Calculated properties

compound & symmetry & theory & remark & result \\
\hline
Fm-3m Yb(100) on Fm-3m BaO(100) & - & r2SCAN+rVV10 & this method failed a lab check: work of separation & separation work 1.32 J m⁻² \\
BeS (110)/LiZnN (110) interface, coincidence cell 2 & - & r2SCAN+rVV10 & - & separation work 1.24 J m⁻²; minimum distance across the interface d$_{min}$ 1.57 angstrom; interface dipole potential 2.24 eV \\
BaCdSbF & P4/nmm, tetragonal & HSE06 with spin-orbit coupling where it matters, averaged at 300 K, over all directions & - & HSE06 mean hole effective mass m$_h$* 0.41 m_0 \\
Cu$_3$NbS$_4$ (100)/Ge (100) heterointerface, coincidence cell 2 & - & r2SCAN+rVV10 with HSE06 band edges & - & valence band offset (Cu$_3$NbS$_4$ relative to Ge) -1.14 eV; conduction band offset (Cu$_3$NbS$_4$ relative to Ge) 0.769 eV \\
Cu$_2$SnTe$_3$ (010)/Cu$_3$TaS$_4$ (110) interface & - & r2SCAN+rVV10 & this method failed a lab check: work of separation & separation work 0.605 J m⁻² \\
Li$_2$S (110)/BaSnO$_3$ (110) heterointerface & - & r2SCAN+rVV10 with HSE06 band edges & - & valence band offset (Li$_2$S relative to BaSnO$_3$) 2.15 eV; conduction band offset (Li$_2$S relative to BaSnO$_3$) 3.89 eV \\
Au(111) on SiO2(100) (rutile structure) & - & r2SCAN+rVV10 & - & interface distance d$_{int}$ 3.04 angstrom \\
P63/mmc Mg(10-11) on C2/c LuNbO4(110) & - & r2SCAN+rVV10 & - & minimum distance across the interface d$_{min}$ 2.05 angstrom; interface dipole potential 1.95 eV \\
monolayer ZrSe3 on Sb(0001) & - & r2SCAN+rVV10 & - & unrelaxed work of separation W$_{sep}$ 0.338 J m⁻²; vertical distance between the monolayer and the surface 3.14 angstrom; contact work function 4.42 eV; vacuum level shift on adding the 2D layer 0.656 eV \\
Pnma Cr3C(011) on I4/mmm Ba4As2O(001) & - & r2SCAN+rVV10 & - & minimum distance across the interface d$_{min}$ 2.49 angstrom; interface dipole potential 2.67 eV \\
P6/mmm SrPd5(0001) on Fddd TiSi2(001) & - & r2SCAN+rVV10 & - & separation work 4.42 J m⁻²; minimum distance across the interface d$_{min}$ 2.34 angstrom; contact potential difference Φ(SrPd$_5$) − Φ(TiSi$_2$) 1.43 eV \\
YOI/Cu$_2$WS$_4$ van der Waals heterostructure & - & r2SCAN+rVV10 with HSE06 band edges & - & conduction band offset (YOI relative to Cu$_2$WS$_4$) 1.46 eV \\